Computed values

crystal & space group & system & method & remark & surface energy σ [J m-2] \\
\hline
Ti5O2 & C2/c & (001) surface, 13.4 Å film & DFT (r2SCAN) & - & 2.23 \\
Mn2Fe2Co3(100) slab & Imm2, #44 & film thickness 3.6 Å & DFT (r2SCAN) & doubtful: it includes the strain energy of another functional's geometry & 1.85 \\
ordered ZrIn0.5Al0.5(110) slab & P4/mmm, #123 & film thickness 6.5 Å & HISS & doubtful: it includes the strain energy of another functional's geometry & 1.59 \\
La2Au(001) slab & Pnma, #62 & film thickness 9.4 Å & HSE03 & doubtful: it includes the strain energy of another functional's geometry & 0.81 \\
RhAg2F8(100) slab & C2/m, #12 & film thickness 9.6 Å & DFT (PBEsol) & - & 0.21 \\
Ti2N (dititanium nitride) & P-31m, #162 & (11-20)-oriented surface, film thickness 10.2 Å & DFT (PBEsol) & - & 2.85 \\
Sc2IrCo & Fm-3m & (110) surface, 6.7 Å film & hybrid DFT (HSE06) & doubtful: it includes the strain energy of another functional's geometry & 1.92 \\
CaY2Zn2(101) slab & P4/mbm, #127 & film thickness 11.8 Å & r2SCAN+rVV10 & doubtful: it includes the strain energy of another functional's geometry & 1.12 \\